Crystal	Symmetry	System	Theory	Remark	Result
Al	Fm-3m, cubic	Ar interstitial, most stable, Ar replaces an Al atom and kicks it out, 15 Al around Ar, host Al displaced off lattice sites	r2SCAN	-	shortest Ar-Al distance 2.99 Å; distance of Ar from the nearest ideal Al site (a vacated one) 0.09 Å
hydrogen-passivated Si$_{0.5}$Ge$_{0.5}$(100)-2×1 surface with a single H bonded to every dimer atom	-	etch step (*Ge)(*Si)(*SiH)GeF + HF(g) + H2O(g) → (*Si)(*SiH)GeF2 + *GeH + H2O(g) (HF breaking the Ge-Ge back bond, with H2O as the proton's relay), at the reacting Ge, whose initial neighbours F, Si, Si and Ge sit at 1.77, 2.40, 2.47 and 2.44 Å, with cleavage of the 2.44 Å bond, lateral cell area 1.22 nm²	HSE06-D3(BJ)//r2SCAN+rVV10	not checked against measurements; one random arrangement of the alloy	co-adsorption energy of both molecules before reaction (negative if bound) -0.96 eV; reaction energy (from the separated reactants to the separated products) 0.31 eV; reaction energy (from the separated reactants to the adsorbed products, before desorption) -0.02 eV; desorption energy of the gaseous product 0.34 eV
amorphous indium gallium zinc oxide with an atomic ratio of In:Ga:Zn = 3:2:1	-	O atom (bonded to 1 In and 2 Ga at 1.85 to 2.20 Å), no defects, quench #6	r2SCAN	such values missed their lab check; a learned potential made the glass	quadrupole coupling C_Q of ¹⁷O 5.50 MHz; field-gradient asymmetry η 0.54
amorphous In-Zn-O with In:Zn = 1:2	-	O atom (bonded to 1 In and 3 Zn at 1.91 to 2.35 Å), no defects, quench #4	r2SCAN	such values missed their lab check; a learned potential made the glass	quadrupole coupling C_Q of ¹⁷O 4.87 MHz; field-gradient asymmetry η 0.45
ferroelectric orthorhombic HfO$_{2}$	-	complex of substitutional C on the O site and substitutional C on the O site, charge +1, spin 1/2, on the O site with 4 Hf at a mean 2.18 Å and the O site with 4 Hf at a mean 2.18 Å, about C1 symmetry, nucleus: C with 1 C at 1.31 Å and 4 Hf at 2.23 to 2.58 Å, part of the defect and with the most spin	HSE06	the electron may be partly the host's own	isotropic ¹³C hyperfine coupling a 6.41 MHz; axial ¹³C hyperfine coupling b (A∥ = a + 2b) 28.1 MHz; net spin on the atom (in its Voronoi cell) 0.306 electrons; net s spin on the atom (in its PAW sphere) 0.006 electrons; net p spin on the atom (in its PAW sphere) 0.142 electrons
B substituting for Ni in amorphous Ni$_{60}$Nb$_{40}$	-	mean value over the sites sampled	RPBE on r2SCAN geometries	the same calculation in r2SCAN missed its lab check; a learned potential made the glass; some hops differ from the host atom's; only 2 sites gave a value; sites were chosen for an easy hop of the host's atom	activation energy of the vacancy hop relative to Ni's own (barrier difference less binding) 0.10 eV
pristine (010) facet of β-phase Ga$_{2}$O$_{3}$	-	surface Ga atom (bonded to 3 O, and to O of the adsorbate; 0.4 Å below the adsorbate-free surface's top heavy atom) beside intact adsorbed HCOOH, at a coverage of 0.73/nm²	r2SCAN on r2SCAN+rVV10 geometries	the surface is metastable, as it has a lower form; at best metastable, as a reacted form is lower; a bond of the surface opens	Bader charge of Ga (ground state) 1.88 e; Bader charge of Ga (with the core hole, counting its charge) 2.25 e
one H atom captured in an O vacancy in a-InAlZnO_x (In:Al:Zn = 3:1:2)	-	-	HSE06	a learned potential made the glass; not checked against measurements; the RPA puts such levels lower in energy; some of its traps are shallow in r2SCAN, and may ionise in a larger cell; at some sites another trap is over 1 eV lower	standard deviation over sites of the transition level (+1/-1) 0.16 eV; standard deviation over sites of the transition level (+1/-1, after any downhill hop at each charge) 0.23 eV
the reactant complex of the gas-phase ligand exchange Mo(N(CH3)2)4 + AlCl3 → Mo(N(CH3)2)3Cl + Al(N(CH3)2)Cl2	-	singlet	PBE0-D3(BJ)//ωB97X-D3(BJ) (ωB97X-V for some structures)	not checked against measurements; spin-contaminated	enthalpy at 298 K relative to the separated reactants -182.4 kJ/mol
Ga diffusion along the Σ7 (21-30)[0001] symmetric tilt grain boundary in hcp Ru	-	-	r2SCAN	this method missed its lab check	energy of the substitutional Ga above the most stable state of Ga there 0.00 eV; energy of the pair of substitutional Ga and a vacancy on Ru sites above the most stable state of Ga there 0.78 eV; energy of the Ga interstitial or interstitialcy above the most stable state of Ga there 1.35 eV
inward diffusion of H at the Al/Ni-terminated NiAl(110) surface	-	the most weakly bound atom of an adsorbed layer of 10.0 H atoms/nm² (7 per cell), with the others left on the surface, from its most stable site on the surface to that up to 2.15 Å deep, no tunneling	r2SCAN+rVV10 + harmonic transition-state theory on rescaled rev-vdW-DF2 geometries and vibrations	not checked against measurements	log10 of the rate constant in s⁻¹ (200 °C) 0.9
gaseous W(CO)5(NMe3)⁺	-	doublet, cation of: pentacarbonyl(trimethylamine)tungsten	ωB97X-D3(BJ)	-	shortest W-C distance (center to ligand) 2.061 Å; longest W-C distance (center to ligand) 2.097 Å; W-N distance 2.307 Å; smallest C-W-C angle 84 degrees; largest C-W-C angle 176 degrees; smallest C-W-N angle 91 degrees
excess carbon atom in a-MoN	-	one periodic cell, energetically preferred site, d(Mo) = 2.07, 2.10, 2.13, 2.17, 2.22, 2.29 Å, ZPE-uncorrected	RPBE on rescaled r2SCAN geometries	not checked against measurements; a learned potential made the glass	solution energy at the most stable site (per atom, from diamond) -0.05 eV
oxygen vacancy near the a-SiO$_{2}$/β-Ga$_{2}$O$_{3}$(-201) interface	-	distance into β-Ga$_{2}$O$_{3}$ from interface 1: 1.0 Å	HISS	one site in one model; shallow levels aren't counted	stable charge with the Fermi level at the VBM of β-Ga2O3 2 e
Ti substituting for Si at the Σ9 (221)[1-10] symmetric tilt grain boundary in fluorite CoSi2	-	2.36 solute atoms per nm²	r2SCAN	the solute changed the boundary's structure	shortest Ti-Co distance 2.48 Å; shortest Ti-Si distance 2.55 Å; Bader charge of the Ti solute 1.36 e; expansion normal to the boundary, relative to the clean one -0.10 Å
the gas-phase protolysis Ti(CH3)2Cp2 + HCOOH → Ti(HCOO)(CH3)2Cp + CpH	-	-	ωB97M-V//ωB97X-D3(BJ)	this method missed its lab check on activation energies; part of the path wasn't followed, so the barrier may be higher	activation enthalpy at 298 K (from separated reactants, singlet path) 98.0 kJ/mol
protonolysis reaction WCl$_{5}$ + CH$_{3}$C(O)OH → W(CH$_{3}$C(O)O)Cl$_{4}$ + HCl in the gas phase	-	-	PW6B95-D3(BJ)//ωB97X-D3(BJ)	the same calculation in ωB97M-V missed its lab check on activation energies; part of the path wasn't followed, so the barrier may be higher; strong spin-orbit coupling is left out	activation enthalpy at 298 K (from separated reactants, doublet path) -3.9 kJ/mol
SiHI$_{2}$ on Mo$_{3}$Si(110) with Si termination and an O precoverage of 5.9 per nm²	-	slab cell with a surface area of 1.35 nm²	r2SCAN+rVV10//rev-vdW-DF2	the same calculation in rev-vdW-DF2 missed its lab check on clean surfaces; the layer rearranges into a higher form than its reference, and a lower one may exist	formation energy (against HI(g), SiH4(g) and H2(g)) -3.12 eV
polar orthorhombic (Pca21) Hf$_{0.5}$Zr$_{0.5}$O$_{2}$ with Y on 6.25% of the cation sites and H on 3.12% of the anion sites	-	mechanically free, single SQS configuration Hf$_{15}$Zr$_{15}$Y$_{2}$O$_{62}$H$_{2}$, uniform polarization flip, spacer layers turn polar and polar layers turn into spacers	LDA	not checked against measurements	energy of the reversed state relative to the start, with the dopants left in place 25.5 meV per formula unit; spontaneous polarization (half the charge switched along c) 53.7 μC/cm²
amorphous InGaZnO4 of low density (4.75 g/cm³)	-	O atom (bonded to 1 In and 3 Zn; 2.50 Å from the defect) at an O vacancy holding one H (charge -1; as H on metal; the missing O was bonded to 3 In; nearest metals In at 1.7 Å, In at 1.7 Å, In at 2.2 Å, Zn at 3.1 Å and Zn at 3.3 Å)	r2SCAN	not checked against measurements; a learned potential made the glass; it may ionize in a larger cell; metals trap two of the electrons, and in HSE06 such forms are almost never as stable as charge +1; without the cell's charged background, about 0.2 eV higher per unit of positive charge; with the core hole its sign may differ	initial-state O 1s binding-energy shift (relative to its element's mean in the defect-free film) 0.08 eV; initial-state O 1s binding-energy shift (relative to the same atom without the defect) -0.32 eV
excess chlorine atom in a-Ta$_{4}$N	-	single model, ground-state site, Ta neighbours (2.43, 2.46, 2.68, 2.76, 2.78 Å), ZPE not included	PBEsol on rescaled r2SCAN geometries	not checked against measurements; a most stable site has a host atom moved to another place, and a lower one may have been missed; a learned potential made the glass	solution energy at the most stable site (per atom, from Cl2 gas) -0.59 eV
amorphous Ga-Zn-O with Ga:Zn = 5:1	-	Ga atom (bonded to 4 O at 1.83 to 1.90 Å) (the 3rd highest in coupling of 3 such), no defects, quench #7	r2SCAN	such values missed their lab check; a learned potential made the glass	quadrupole coupling C_Q of ⁷¹Ga -17.9 MHz; field-gradient asymmetry η 0.38
α-quartz SiO2	P3221	Mg on Si's site next to interstitial Cu, charge -1, atom: Mg with 4 O at 1.85 to 1.95 Å, part of the defect	r2SCAN	-	Bader charge of Mg (ground state) 1.67 e
As substituting for Si at the Σ3 (111)[1-10] symmetric tilt grain boundary in diamond-cubic Si	-	substituting on the most compressed Si site, charge 0, one solute atom per 1.16 nm²	r2SCAN	not checked against measurements; a carrier is delocalized, so it depends on the cell's size	segregation energy from a substitutional site in bulk Si (negative if bound) -0.04 eV
β-Si$_{3}$N$_{4}$(0001) functionalized with 6.0 NH$_{2}$ and 6.0 NH per square nanometer	-	reaction N-H* + N-Zr(C5H5)(NMe2)2* → (N)2Zr(C5H5)(NMe2)* + HNMe2 (later ligand exchange; following N-H* + ZrCp(NMe2)3 → N-Zr(C5H5)(NMe2)2* + HNMe2; the grafted Zr is bonded to one NH of the surface), A$_{cell}$ = 1.50 nm²	HSE06-D3(BJ)//r2SCAN+rVV10 with a ωB97M-V cluster correction	not checked against measurements; may be largely strain	reaction energy (to the separated products) 0.33 eV; reaction energy (to the adsorbed products, before desorption) -0.12 eV; desorption energy of the gaseous product 0.46 eV
rutile SnO$_{2}$	P4$_{2}$/mnm, tetragonal	vacant O site, M$_{tot}$ = 0 μ_B at q = +2, M$_{tot}$ = 1 μ_B at q = +1	DD-r2SCAN + one-dimensional multiphonon theory with HSE06 coupling	from an extrapolated curve; near or past the s-wave limit, so it only shows fast capture; such values missed their lab check badly, and real capture can be far faster	direct multiphonon capture cross-section at 300 K (electron capture at charge +2) 8.3e-12 cm²
Na substituting for W in amorphous Ni$_{55}$W$_{45}$	-	mean value over the sites sampled	r2SCAN	not checked against measurements; a learned potential made the glass; only 1 site gave a value; sites were chosen for an easy hop of the host's atom	binding energy to a neighbouring W vacancy (positive if they attract) 0.64 eV
dissociation of adsorbed HCOOH into adsorbed HCOO and H on Pt(111)	-	-	harmonic transition-state theory on optB88-vdW//rev-vdW-DF2	the same calculation in rev-vdW-DF2 missed its lab check on barriers	log10 of the forward rate constant in s⁻¹ (200 °C) 8.2; log10 of the forward rate constant in s⁻¹ (300 °C) 9.0; log10 of the forward rate constant in s⁻¹ (400 °C) 9.5; log10 of the backward rate constant in s⁻¹ (300 °C, per site at unit coverages) 8.3; log10 of the reaction probability per collision from the gas (300 °C) -2.0
the reaction Si3H8* → SiH3SiH2SiH2* + H* on Si-terminated IrSi(011) (axes b < a < c) precovered with 5.1 F per nm²	-	1.57 nm² cell	harmonic transition-state theory on optB88-vdW//rev-vdW-DF2	the same calculation in rev-vdW-DF2 missed its lab check on clean surfaces' barriers	log10 of the backward rate constant in s⁻¹ (300 °C, per site at unit coverages) 1.1
cubic Y2O3	Ia-3	Zr on Y's site next to a vacancy of O, in its lowest form at each charge	HSEsol	not checked against measurements	relaxation volume (charge +1, Fermi level at the valence band top) -5.4 Å³; relaxation volume (charge +1, Fermi level at the conduction band bottom) -1.0 Å³; slope of the formation energy with tensile biaxial strain in the (001) plane (charge +1, Fermi level at the valence band top, minimum over orientations) 50 meV/%; slope of the formation energy with tensile biaxial strain in the (001) plane (charge +1, Fermi level at the valence band top, maximum over orientations) 57 meV/%; slope of the formation energy with tensile strain under uniaxial stress along [110] (charge +1, Fermi level at the valence band top, minimum over orientations) 2 meV/%; slope of the formation energy with tensile strain under uniaxial stress along [110] (charge +1, Fermi level at the valence band top, maximum over orientations) 38 meV/%
pristine (10-10) surface of wurtzite ZnO	-	ordered monolayer of the thiol C11H24OS (R-SH → RS* + H*, R = 11-hydroxyundecyl, H* on a surface anion), grafting density 2.98 molecules/nm², 1 per simulation cell	rev-vdW-DF2	this kind of calculation missed its lab check; such changes were mostly too negative	change in work function on coating (the step in the vacuum level, with no band bending) -1.73 eV
dissociation of SiI$_{2}$* into SiI* and I* on the Si-terminated NbSi$_{2}$(10-12) surface precovered with 15.6 Si atoms/nm²	-	slab cell with a surface area of 1.53 nm²	rev-vdW-DF2	this method missed its lab check on clean surfaces' barriers; the layer has a lower arrangement that the search missed; the surface itself rearranges; the layer is metastable; the clean surface's value is doubtful	energy of the transition state less that on the clean surface, both relative to the gas -0.11 eV